DFT results

NbWS2Se2 (Pm), P substituting for S (site 1 of 4), 25% P / r2SCAN+D3(BJ) (remark: doubtful: the cells may differ in a second way, such as a distortion that only some of them made, so their differences needn't come from the stated change) / mean dopant–neighbour distance over the 3 closest atoms: 2.428 Å / relative change in volume per atom: -2.652 %